DFT results

GaAl3N4 (P-43m)
functional: PBEsol on HSE06 bands with spin–orbit coupling
directionally averaged electron mobility at 300 K: 473.7 cm²/Vs
Tr(μh)/3 at T = 300 K: 30.99 cm²/Vs
experiment: Al0.75Ga0.25N (alloy, P63mc): electron mobility = 21.1 cm²/(V s) (film, 9.5e+18 carriers per cm³, n-type, Si-doped)

SrP2O6 (C2/m)
functional: DFT (PBEsol)
electron band mass: 0.48 m_e

B19 TiAu (Pmma), +1.5% biaxial strain in the (001) plane, other dimensions held
functional: HSE06 hybrid DFT
calculated band gap: 0.00 eV

SrNaN (Cmcm)
functional: PBEsol+D3(BJ)
remark: doubtful: it includes the strain energy of another functional's geometry
formation energy per atom: -0.10 eV/atom

Cs3F2Br (P-3m1)
functional: r2SCAN meta-GGA
calculated minimum direct band gap: 4.824 eV

La4Al4SeS (C2/m)
functional: r2SCAN meta-GGA
formation energy per atom: -1.26 eV/atom

Ba2SnPbO6 (C2/m), +2% uniaxial deformation along [100]
functional: DFT (PBEsol)
cell volume per atom: 15.0 Å³/atom

Hf4AsC2S (P-6m2), in the Hf4AuC2S lattice
functional: WC
average DOS within approximately ±0.2 eV of the Fermi level: 0.299 states/eV per atom

InGa3Al2P6 (Cm)
functional: PBEsol+D3
remark: doubtful: it includes the strain energy of another functional's geometry
formation energy per atom: -0.41 eV/atom

AgBiF4 (I41/amd)
functional: SevenNet-l3i5 (machine-learned potential)
remark: without LO-TO splitting
ω_max(Γ): 369 cm⁻¹

KAgCl2 (R-3m), in the KAuCl2 lattice
functional: HSE06 hybrid DFT
calculated band gap: 5.00 eV

TlPS2Se2 (P1), in the InPS2Se2 lattice
functional: r2SCAN meta-GGA
lowest zone-center optical phonon frequency (negative if imaginary): 55.25 cm⁻¹
⟨ε∞⟩: 7.460
mean long-wavelength refractive index: 2.731